Relaxed structures from a DFT study of interstitial F at the coincidence interface of tetragonal MoSi2(110) with N-terminated WC-type TaN(0001)

They can include metastable forms and reference structures, such as a clean host or a free molecule. Learned potentials proposed many of the starting structures, and made any amorphous part.

A slab (Mo26N36Si52Ta27), relaxed in r2SCAN with the first 30 atoms held:
141
Lattice="9.0347 0 0 4.4959 7.8367 0 0 0 36.56" pbc="T T F"
Ta 1.524 0.861 13.285
Ta 4.496 0.863 13.322
Ta 2.999 3.505 13.303
Ta 4.472 6.081 13.3
Ta 7.511 6.122 13.287
Ta 10.539 6.083 13.31
Ta 7.519 0.87 13.385
Ta 6.007 3.479 13.376
Ta 9.02 3.482 13.363
N 9.16 1.657 14.522
N 10.509 4.342 14.503
N 4.483 4.357 14.505
N 7.504 4.51 14.52
N 12.018 6.946 14.511
N 2.969 1.717 14.634
N 5.902 1.678 14.597
N 5.995 6.963 14.581
N 8.972 6.95 14.637
Si 9.589 1.343 16.235
Si 7.448 5.036 16.233
Si 5.285 6.551 16.226
Mo 7.471 7.817 16.174
Si 5.327 1.342 16.294
Si 2.987 2.552 16.283
Si 9.707 6.548 16.286
Mo 5.165 3.935 16.488
Mo 9.79 3.927 16.455
Mo 11.992 7.749 16.491
Si 11.974 5.192 16.64
Si 7.537 2.621 16.73
N 6.027 1.749 6.52
N 9.043 1.748 6.514
N 3.018 1.75 6.503
N 4.517 4.361 6.507
N 7.527 4.364 6.513
N 10.538 4.361 6.506
N 6.013 6.973 6.497
N 9.027 6.974 6.504
N 12.038 6.976 6.509
Ta 1.507 0.871 7.495
Ta 4.514 0.873 7.505
Ta 7.528 0.877 7.516
Ta 3.004 3.484 7.493
Ta 6.018 3.485 7.514
Ta 9.023 3.484 7.51
Ta 4.505 6.1 7.492
Ta 7.513 6.101 7.495
Ta 10.524 6.1 7.495
N 3.004 1.74 9.08
N 6.017 1.742 9.1
N 9.018 1.742 9.092
N 4.506 4.349 9.082
N 7.51 4.347 9.091
N 10.519 4.351 9.08
N 5.998 6.965 9.075
N 9.011 6.968 9.081
N 12.021 6.973 9.084
Ta 1.5 0.871 10.449
Ta 2.999 3.482 10.449
Ta 4.496 6.095 10.448
Ta 7.509 6.096 10.45
Ta 4.512 0.871 10.463
Ta 7.522 0.872 10.477
Ta 6.011 3.482 10.474
Ta 9.019 3.482 10.466
Ta 10.52 6.096 10.451
N 5.99 6.96 11.848
N 6.012 1.74 11.904
N 9.031 1.742 11.881
N 3.007 1.754 11.862
N 4.5 4.353 11.856
N 7.516 4.359 11.879
N 10.523 4.353 11.855
N 9.024 6.963 11.864
N 12.022 6.965 11.859
Si 6.376 7.183 18.543
Si 4.072 0.617 18.606
Mo 1.846 1.939 18.632
Mo 8.608 5.863 18.631
Si 8.631 0.599 18.666
Mo 6.337 1.929 18.706
Si 4.107 3.241 18.666
Si 10.847 4.539 18.712
Si 6.326 4.578 18.665
Mo 4.102 5.865 18.712
Si 10.862 7.177 18.667
Si 8.642 3.263 18.769
Si 5.231 1.287 20.941
Si 9.769 1.288 20.919
Si 2.951 2.578 20.91
Si 7.466 2.582 20.946
Mo 5.227 3.893 20.938
Mo 9.744 3.9 20.942
Si 7.49 5.223 20.917
Si 12.02 5.22 20.93
Si 5.213 6.511 20.927
Si 9.713 6.505 20.908
Mo 7.47 7.817 20.911
Mo 11.986 7.825 20.934
Si 4.081 0.62 23.185
Si 8.614 0.629 23.189
Mo 1.84 1.937 23.197
Mo 6.357 1.933 23.192
Si 4.1 3.252 23.186
Si 8.628 3.254 23.201
Si 6.342 4.55 23.186
Si 10.86 4.548 23.207
Mo 4.089 5.869 23.181
Mo 8.608 5.861 23.188
Si 6.359 7.173 23.196
Si 10.871 7.169 23.186
Si 5.221 1.3 25.429
Si 7.474 2.604 25.433
Mo 5.216 3.908 25.41
Si 12.006 5.209 25.445
Si 0.741 1.292 25.49
Si 2.956 2.584 25.497
Mo 9.747 3.895 25.467
Si 7.495 5.202 25.469
Si 5.212 6.507 25.452
Si 9.722 6.494 25.474
Mo 7.464 7.809 25.482
Mo 11.993 7.815 25.455
Mo 6.308 2.001 27.584
Mo 4.138 5.839 27.637
Si 10.798 7.297 27.642
Si 4.074 0.709 27.735
Si 8.533 0.835 27.663
Mo 1.802 1.91 27.749
Si 4.156 3.29 27.729
Si 6.32 4.524 27.688
Si 11.041 4.463 27.689
Mo 8.676 5.881 27.711
Si 6.399 6.991 27.738
Si 8.556 3.314 27.758
Mo 4.702 7.478 29.589
Si 7.014 0.732 29.655
Si 9.839 3.951 29.669
Mo 11.252 6.069 29.659
Si 2.581 0.369 29.806
Si 9.052 7.016 29.956

A slab (Mo26N36Si52Ta27), relaxed in r2SCAN with the first 30 atoms held:
141
Lattice="9.0347 0 0 4.4959 7.8367 0 0 0 36.56" pbc="T T F"
Ta 1.524 0.861 13.285
Ta 4.496 0.863 13.322
Ta 2.999 3.505 13.303
Ta 4.472 6.081 13.3
Ta 7.511 6.122 13.287
Ta 10.539 6.083 13.31
Ta 7.519 0.87 13.385
Ta 6.007 3.479 13.376
Ta 9.02 3.482 13.363
N 9.16 1.657 14.522
N 10.509 4.342 14.503
N 4.483 4.357 14.505
N 7.504 4.51 14.52
N 12.018 6.946 14.511
N 2.969 1.717 14.634
N 5.902 1.678 14.597
N 5.995 6.963 14.581
N 8.972 6.95 14.637
Si 9.589 1.343 16.235
Si 7.448 5.036 16.233
Si 5.285 6.551 16.226
Mo 7.471 7.817 16.174
Si 5.327 1.342 16.294
Si 2.987 2.552 16.283
Si 9.707 6.548 16.286
Mo 5.165 3.935 16.488
Mo 9.79 3.927 16.455
Mo 11.992 7.749 16.491
Si 11.974 5.192 16.64
Si 7.537 2.621 16.73
N 6.028 1.749 6.52
N 9.043 1.748 6.514
N 3.018 1.75 6.503
N 4.517 4.361 6.507
N 7.528 4.364 6.513
N 10.538 4.361 6.506
N 6.013 6.973 6.497
N 9.027 6.974 6.504
N 12.038 6.975 6.509
Ta 1.507 0.871 7.495
Ta 4.515 0.873 7.505
Ta 7.528 0.877 7.516
Ta 3.005 3.484 7.493
Ta 6.018 3.485 7.514
Ta 9.023 3.484 7.51
Ta 4.505 6.1 7.492
Ta 7.513 6.101 7.496
Ta 10.524 6.1 7.495
N 3.004 1.74 9.08
N 6.017 1.742 9.1
N 9.018 1.742 9.092
N 4.506 4.349 9.082
N 7.51 4.347 9.091
N 10.519 4.351 9.08
N 5.998 6.965 9.075
N 9.011 6.968 9.081
N 12.021 6.973 9.084
Ta 1.5 0.871 10.449
Ta 2.999 3.482 10.449
Ta 4.496 6.095 10.448
Ta 7.509 6.096 10.45
Ta 4.512 0.871 10.463
Ta 7.522 0.872 10.477
Ta 6.011 3.482 10.474
Ta 9.019 3.482 10.466
Ta 10.52 6.096 10.451
N 5.99 6.96 11.848
N 6.012 1.74 11.904
N 9.031 1.742 11.881
N 3.007 1.754 11.862
N 4.5 4.353 11.856
N 7.516 4.359 11.88
N 10.523 4.353 11.855
N 9.024 6.963 11.864
N 12.022 6.964 11.859
Si 6.377 7.183 18.545
Si 4.074 0.616 18.609
Mo 1.847 1.938 18.63
Mo 8.608 5.863 18.629
Si 8.633 0.599 18.667
Mo 6.338 1.928 18.705
Si 4.107 3.239 18.666
Si 10.848 4.539 18.712
Si 6.327 4.578 18.665
Mo 4.103 5.865 18.711
Si 10.863 7.177 18.668
Si 8.642 3.262 18.769
Si 5.231 1.285 20.948
Si 9.77 1.287 20.923
Si 2.953 2.577 20.91
Si 7.465 2.579 20.947
Mo 5.228 3.893 20.935
Mo 9.745 3.9 20.938
Si 7.49 5.222 20.918
Si 12.022 5.22 20.93
Si 5.216 6.511 20.927
Si 9.715 6.506 20.906
Mo 7.472 7.817 20.911
Mo 11.988 7.823 20.933
Si 4.083 0.624 23.205
Si 8.616 0.626 23.198
Mo 1.844 1.935 23.194
Mo 6.359 1.928 23.192
Si 4.103 3.248 23.184
Si 8.624 3.247 23.191
Si 6.341 4.546 23.192
Si 10.864 4.547 23.195
Mo 4.091 5.87 23.178
Mo 8.606 5.862 23.18
Si 6.361 7.176 23.199
Si 10.872 7.169 23.187
Mo 5.221 3.907 25.398
Mo 9.751 3.889 25.427
Si 7.498 5.204 25.433
Si 12.012 5.194 25.42
Si 5.228 1.306 25.467
Si 9.766 1.284 25.481
Si 2.962 2.592 25.505
Si 7.484 2.598 25.45
Si 5.23 6.515 25.474
Si 9.715 6.502 25.461
Mo 7.471 7.813 25.5
Mo 11.991 7.81 25.462
Mo 6.358 1.993 27.608
Si 6.377 4.539 27.587
Si 10.907 4.544 27.625
Mo 4.13 5.851 27.627
Si 10.787 7.271 27.646
Si 8.574 0.794 27.739
Mo 1.807 1.968 27.722
Si 8.615 3.291 27.717
Mo 8.628 5.834 27.665
Si 4.069 0.82 27.801
Si 4.176 3.292 27.916
Si 6.475 7.094 27.892
Si 7.049 0.593 29.701
Si 10.857 3.439 29.748
Mo 10.951 5.926 29.695
Mo 4.65 7.162 29.652
Si 8.906 7.304 29.666
Si 4.075 4.729 29.992

A slab (Mo26N36Si52Ta27), relaxed in r2SCAN with the first 30 atoms held:
141
Lattice="9.0347 0 0 4.4959 7.8367 0 0 0 36.56" pbc="T T F"
Ta 1.524 0.861 13.285
Ta 4.496 0.863 13.322
Ta 2.999 3.505 13.303
Ta 4.472 6.081 13.3
Ta 7.511 6.122 13.287
Ta 10.539 6.083 13.31
Ta 7.519 0.87 13.385
Ta 6.007 3.479 13.376
Ta 9.02 3.482 13.363
N 9.16 1.657 14.522
N 10.509 4.342 14.503
N 4.483 4.357 14.505
N 7.504 4.51 14.52
N 12.018 6.946 14.511
N 2.969 1.717 14.634
N 5.902 1.678 14.597
N 5.995 6.963 14.581
N 8.972 6.95 14.637
Si 9.589 1.343 16.235
Si 7.448 5.036 16.233
Si 5.285 6.551 16.226
Mo 7.471 7.817 16.174
Si 5.327 1.342 16.294
Si 2.987 2.552 16.283
Si 9.707 6.548 16.286
Mo 5.165 3.935 16.488
Mo 9.79 3.927 16.455
Mo 11.992 7.749 16.491
Si 11.974 5.192 16.64
Si 7.537 2.621 16.73
N 6.027 1.749 6.52
N 9.043 1.749 6.514
N 3.018 1.75 6.503
N 4.517 4.361 6.507
N 7.527 4.365 6.513
N 10.538 4.361 6.506
N 6.013 6.974 6.497
N 9.027 6.974 6.504
N 12.038 6.976 6.509
Ta 1.507 0.871 7.495
Ta 4.515 0.873 7.505
Ta 7.528 0.877 7.516
Ta 3.004 3.484 7.493
Ta 6.018 3.485 7.514
Ta 9.023 3.484 7.51
Ta 4.505 6.1 7.492
Ta 7.513 6.101 7.496
Ta 10.524 6.1 7.495
N 3.004 1.74 9.08
N 6.017 1.742 9.1
N 9.018 1.742 9.092
N 4.506 4.349 9.082
N 7.51 4.347 9.091
N 10.519 4.351 9.08
N 5.998 6.965 9.075
N 9.011 6.968 9.081
N 12.021 6.973 9.084
Ta 1.5 0.871 10.449
Ta 2.999 3.482 10.449
Ta 4.496 6.095 10.448
Ta 7.509 6.096 10.45
Ta 4.512 0.871 10.463
Ta 7.522 0.872 10.477
Ta 6.011 3.482 10.474
Ta 9.019 3.482 10.466
Ta 10.52 6.096 10.451
N 5.99 6.96 11.848
N 6.012 1.74 11.904
N 9.031 1.742 11.881
N 3.007 1.754 11.862
N 4.5 4.353 11.856
N 7.516 4.359 11.879
N 10.523 4.353 11.855
N 9.024 6.963 11.864
N 12.022 6.965 11.859
Si 6.376 7.182 18.544
Si 4.073 0.616 18.607
Mo 1.846 1.938 18.632
Mo 8.608 5.863 18.632
Si 8.632 0.599 18.667
Mo 6.338 1.928 18.706
Si 4.107 3.24 18.665
Si 10.848 4.54 18.712
Si 6.326 4.578 18.665
Mo 4.102 5.865 18.713
Si 10.863 7.177 18.667
Si 8.643 3.263 18.768
Si 5.23 1.285 20.943
Si 9.77 1.287 20.921
Si 2.953 2.577 20.909
Si 7.466 2.579 20.944
Mo 5.229 3.892 20.937
Mo 9.745 3.9 20.939
Si 7.491 5.223 20.917
Si 12.024 5.221 20.931
Si 5.216 6.511 20.929
Si 9.715 6.506 20.909
Mo 7.471 7.816 20.913
Mo 11.987 7.824 20.937
Si 4.078 0.62 23.197
Si 8.618 0.626 23.194
Mo 1.839 1.938 23.193
Mo 6.357 1.929 23.192
Si 4.101 3.249 23.183
Si 8.625 3.251 23.188
Si 10.863 4.546 23.196
Si 6.346 4.552 23.182
Mo 4.093 5.869 23.186
Mo 8.608 5.86 23.186
Si 6.359 7.174 23.208
Si 10.873 7.168 23.19
Si 5.22 1.283 25.443
Si 7.479 2.59 25.412
Mo 5.216 3.911 25.402
Mo 9.742 3.891 25.439
Si 12.02 5.205 25.42
Si 0.738 1.287 25.499
Si 2.946 2.578 25.492
Si 7.491 5.214 25.467
Si 5.233 6.515 25.503
Si 9.709 6.494 25.472
Mo 7.467 7.81 25.485
Mo 12.008 7.8 25.469
Mo 6.348 1.986 27.561
Si 10.906 4.586 27.599
Si 10.768 7.305 27.627
Mo 1.825 2.005 27.739
Si 4.201 3.216 27.66
Si 8.541 3.254 27.675
Si 6.336 4.549 27.661
Mo 4.105 5.8 27.655
Mo 8.654 5.837 27.708
Si 4.032 0.731 27.829
Si 8.602 0.741 27.754
Si 6.394 7.104 27.926
Si 6.987 0.812 29.684
Si 2.997 3.659 29.653
Si 9.619 3.934 29.69
Mo 11.236 6.095 29.689
Mo 4.42 7.231 29.771
Si 9.011 7.312 29.781

A slab (FMo26N36Si52Ta27), relaxed in r2SCAN with the first 30 atoms held:
142
Lattice="9.0347 0 0 4.4959 7.8367 0 0 0 36.56" pbc="T T F"
Ta 1.524 0.861 13.285
Ta 4.496 0.863 13.322
Ta 2.999 3.505 13.303
Ta 4.472 6.081 13.3
Ta 7.511 6.122 13.287
Ta 10.539 6.083 13.31
Ta 7.519 0.87 13.385
Ta 6.007 3.479 13.376
Ta 9.02 3.482 13.363
N 9.16 1.657 14.522
N 10.509 4.342 14.503
N 4.483 4.357 14.505
N 7.504 4.51 14.52
N 12.018 6.946 14.511
N 2.969 1.717 14.634
N 5.902 1.678 14.597
N 5.995 6.963 14.581
N 8.972 6.95 14.637
Si 9.589 1.343 16.235
Si 7.448 5.036 16.233
Si 5.285 6.551 16.226
Mo 7.471 7.817 16.174
Si 5.327 1.342 16.294
Si 2.987 2.552 16.283
Si 9.707 6.548 16.286
Mo 5.165 3.935 16.488
Mo 9.79 3.927 16.455
Mo 11.992 7.749 16.491
Si 11.974 5.192 16.64
Si 7.537 2.621 16.73
F 3.008 3.51 3.82
Ta 3.01 3.515 5.681
N 3.018 1.74 6.4
N 4.554 4.386 6.388
N 10.503 4.387 6.394
N 5.982 1.776 6.544
N 9.093 1.78 6.535
N 7.529 4.382 6.55
N 5.947 7.03 6.565
N 9.104 7.035 6.577
N 12.041 6.984 6.56
Ta 1.569 0.906 7.549
Ta 7.536 0.939 7.481
Ta 4.529 6.041 7.527
Ta 10.515 6.04 7.534
Ta 7.518 6.13 7.541
Ta 4.458 0.91 7.558
Ta 6.027 3.545 7.568
Ta 9.021 3.541 7.568
N 3.007 1.612 9.109
N 6.02 1.746 9.103
N 9.015 1.745 9.095
N 7.512 4.347 9.119
N 4.633 4.423 9.1
N 10.397 4.426 9.101
N 6.014 6.957 9.11
N 8.994 6.96 9.119
N 12.019 6.951 9.091
Ta 3 3.484 10.325
Ta 1.506 0.864 10.461
Ta 4.507 0.865 10.475
Ta 7.522 0.868 10.479
Ta 6.014 3.491 10.486
Ta 9.017 3.491 10.48
Ta 4.506 6.093 10.457
Ta 7.509 6.098 10.481
Ta 10.509 6.095 10.462
N 3.006 1.766 11.85
N 4.488 4.35 11.842
N 10.535 4.349 11.844
N 6.018 1.738 11.913
N 9.026 1.739 11.889
N 7.516 4.357 11.895
N 5.989 6.962 11.864
N 9.026 6.965 11.88
N 12.022 6.968 11.869
Si 6.377 7.183 18.543
Si 4.073 0.617 18.607
Mo 1.847 1.938 18.632
Mo 8.608 5.865 18.632
Si 8.632 0.6 18.667
Mo 6.338 1.93 18.708
Si 4.107 3.241 18.666
Si 10.846 4.54 18.711
Si 6.327 4.578 18.665
Mo 4.102 5.865 18.713
Si 10.863 7.178 18.667
Si 8.643 3.264 18.769
Si 5.232 1.288 20.944
Si 9.769 1.289 20.921
Si 2.952 2.578 20.907
Si 7.465 2.581 20.946
Mo 5.228 3.894 20.939
Mo 9.744 3.902 20.94
Si 7.49 5.223 20.918
Si 12.02 5.22 20.93
Si 5.214 6.511 20.924
Si 9.714 6.507 20.905
Mo 7.472 7.819 20.915
Mo 11.986 7.825 20.937
Si 4.085 0.628 23.191
Si 8.614 0.627 23.197
Mo 1.837 1.944 23.196
Mo 6.363 1.931 23.199
Si 4.104 3.251 23.182
Si 8.624 3.25 23.192
Si 6.343 4.548 23.193
Si 10.86 4.545 23.205
Mo 4.087 5.87 23.183
Mo 8.611 5.856 23.191
Si 6.358 7.175 23.188
Si 10.873 7.171 23.187
Mo 5.221 3.909 25.406
Si 12.016 5.202 25.424
Si 5.226 1.31 25.456
Si 9.762 1.291 25.474
Si 2.966 2.587 25.495
Si 7.479 2.602 25.457
Mo 9.741 3.904 25.48
Si 7.495 5.215 25.454
Si 5.227 6.513 25.46
Si 9.715 6.509 25.459
Mo 7.462 7.819 25.456
Mo 11.992 7.81 25.48
Mo 6.353 1.99 27.608
Si 6.38 4.53 27.62
Si 10.967 4.516 27.6
Mo 4.146 5.824 27.633
Si 4.077 0.665 27.715
Si 8.586 0.758 27.745
Mo 1.847 1.918 27.712
Mo 8.643 5.865 27.699
Si 10.729 7.319 27.671
Si 4.197 3.241 27.85
Si 8.581 3.238 27.832
Si 6.472 7.118 27.808
Mo 10.947 5.949 29.609
Mo 4.708 7.126 29.642
Si 7.103 0.587 29.673
Si 2.104 3.348 29.747
Si 8.948 4.49 29.853
Si 4.078 4.726 30.057
